Simulation summary

Compound; Method; Distance to the closest Ag atom at the energetically most favorable site [Å]; Vertical distance above the outermost atom of the clean surface, at the minimum-energy site [Å]; Bader charge in the most favourable adsorption site [e]; Size of the adatom's Hirshfeld spin moment at its lowest-energy binding site [Bohr magnetons]
single H atom adsorbed on Ag(100); r²SCAN+rVV10; 2.08; 0.53; -0.24; 0.00